According to r2SCAN+rVV10, K2NaVS4 (space group #31) has an energy separation between the two highest valence bands of 0.00 eV.

According to r2SCAN, Sc4AuGaC2 (space group P-6m2) has an absorptive part ε_2 of the interband dielectric function averaged from 800 to 2500 nm of 23.